Within PBE+rVV10L+U, a two-dimensional (2D) nanosheet of MnBi<sub>2</sub>Te<sub>4</sub> (manganese bismuth telluride) (bilayer, parallel stacking, Te over Bi) is found to have a highest spin moment of any atom of 4.492 μ_B.